Calculated properties

pseudomorphic Os/Ag(110) (2 ML film) was studied in r2SCAN+rVV10, where its work function equals 5.27 eV, its nearest-neighbor distance from the first layer to substrate Ag equals 3.06 Å, its net atomic charge from Bader analysis, per first-layer atom equals -0.07 e, its top-layer spin magnetic moment per atom (Hirshfeld, absolute value) equals 0.29 μ_B and its εd − EF (top layer) equals -1.31 eV.

Within HSE06 on r2SCAN geometries, an Al atom inserted into amorphous HfO2 (defect charge +1, EF at mid-gap, mean over cells (lowest-energy site in each)) (remark: not checked against measurements; a learned potential made the glass; charge or spin leaves the guest in some cells; the glass settled further in some cells) is found to have a solution energy relative to a free aluminum atom of -4.45 eV.

Within HSE06 on r2SCAN geometries, an O atom (bonded to 2 In, 1 Ga and 1 Zn at 1.90 to 2.63 Å) in a-InGaZnO (In:Ga:Zn = 2:2:1) (quenched structure 6, no defects) (remark: such values missed their lab check; a learned potential made the glass) is found to have a ¹⁷O NMR quadrupolar coupling parameter C_Q of 4.40 MHz.

Within DD-PBE0 + transition-state theory with r2SCAN prefactors, an O vacancy in amorphous InGaZnO4 of low density (5.24 g/cm³) (168-atom sample no. 6) (remark: a learned potential made the glass; not checked against measurements; corrected for the glass's own relaxation) is found to have a log D (base 10, D in cm²/s) at 100 °C with EF pinned at the CBM and trapping in the 0 charge state of -42.5, a log D (base 10, D in cm²/s) at 200 °C with EF pinned at the CBM and trapping in the 0 charge state of -33.3, a log D (base 10, D in cm²/s) at 300 °C with EF pinned at the CBM and trapping in the 0 charge state of -27.3 and a log D (base 10, D in cm²/s) at 400 °C with EF pinned at the CBM and trapping in the 0 charge state of -23.1.